DFT results

When (100)-(2×1) Si0.5Ge0.5 with a single H on each dimer atom, after trading 4.9 H per nm² for I (1.23 nm² supercell) is calculated with RPBE//r2SCAN+rVV10 (remark: one random arrangement of the alloy; r2SCAN+rVV10 missed its lab check on level shifts), the shift of the vacuum level from the unmodified surface (against the potential deep in the slab) is 0.66 eV.

When an H atom (of a hydroxyl; nearest O at 0.983 and 1.71 Å; its O has Ga at 1.92 Å (which has 5 O), Zn at 1.98 Å (5 O)) at interstitial H (charge -1; as a hydroxyl; nearest metals Ga at 2.4 Å, Ga at 2.4 Å, Zn at 2.6 Å, Zn at 3.1 Å and Zn at 3.1 Å) in glassy InGaZnO4 is calculated with LAK on r2SCAN geometries (remark: such values missed their lab check, which had only other elements; a learned potential made the glass; metals trap two of the electrons, and in HSE06 such forms are almost never as stable as charge +1; includes a lasting rearrangement of the glass), the quadrupole coupling C_Q of ²H is 0.227 MHz and the field-gradient asymmetry η is 0.08.

When C2H2 on clean W(110) (molecular adsorption, coverage 0.88 nm⁻²) is calculated with RPBE, the shortest bond from adsorbate C to surface W is 2.17 Å.

We ran PBE0-D4//rev-vdW-DF2 on solid Al(C5H6ClO2)3 (C5H6ClO2 has SMILES CC(=O)C(Cl)=C(C)[O-]) (molecular crystal, space group C2/c, 2 formula units per primitive cell) (remark: the same calculation in rev-vdW-DF2 missed its lab check on differences between like compounds) and found that its static sublimation energy (no vibrations) is 131.5 kJ/mol, its sublimation enthalpy at 298 K (estimated as the static energy minus 2RT) is 126.5 kJ/mol and its D4 dispersion part of the static sublimation energy is 154.7 kJ/mol.

When the dissociation of aqueous [TiOCl2(H2O)3] into H⁺ and [TiOCl2(OH)(H2O)2]⁻ is calculated with PBE0-D3(BJ)/SMD//B3LYP-D4 with 12 explicit outer waters (remark: the same calculation in ωB97M-V/SMD missed its lab check; the method's mean absolute error on like measurements is 2.2 log units), the pKa at 25 °C is 4.2.

When monoclinic (P21/c) ZrO2 with Al on 3.12% of the cation sites, Y on 3.12% of the cation sites and compensating vacancies on 1.56% of the O sites (stress-free, one quasi-random Zr30AlYO63 cell) is calculated with HSE06 on r2SCAN+rVV10 geometries (remark: not checked against measurements), the theoretical band gap (counting any defect levels) is 5.25 eV.

When gaseous RhBr2 (name: rhodium dibromide) is calculated with binary-encounter-Bethe (BEB) theory on Hartree-Fock orbitals with an ωB97M-V threshold (remark: not checked against measurements; Hartree-Fock's electronic state may differ from DFT's), the total electron-impact ionization cross section at 70 eV is 12.3 Å², the total electron-impact ionization cross section at 100 eV is 11.7 Å², the total electron-impact ionization cross section at 200 eV is 9.08 Å², the total electron-impact ionization cross section at 500 eV is 5.28 Å² and the total electron-impact ionization cross section at 1000 eV is 3.19 Å².

When the fourth transition state in the aqueous oxidation of the Si-Si bond of SiF3-SiH3 (a cluster model of silicon) by HO2⁻ (3 further explicit waters, etchant at 1 mol/L, multistep oxidation; at this point: Si-O breaks) is calculated with ωB97M-V/SMD//B3LYP-D4, the Si-Si Wiberg bond order (bond to the leaving group) is 0.84, the intrinsic atomic orbital charge on the central Si is 1.64 e and the intrinsic atomic orbital charge on the leaving Si is 0.28 e.